DFT results

Task: estimate the harmonic transition-state theory on RPBE//rev-vdW-DF2 result for the reaction MoHCp(CO)3* → MoH(CO)3* + (Cp)* on Mo(110) precovered with 9.1 NH per nm² (slab cell with a surface area of 1.75 nm²) (remark: an adsorbed state may be short-lived; it may split as it lands; the layer has a lower arrangement that the search missed; the barrier may be far too high, as the path may not begin at the reactant's lowest pose; only an estimate, as no saddle converged; may be too fast, as any rise to the separated fragments isn't counted).
Answer: log10 of the forward rate constant in s⁻¹ at 200 °C -14.7, log10 of the forward rate constant in s⁻¹ at 300 °C -9.5 and log10 of the forward rate constant in s⁻¹ at 400 °C -5.8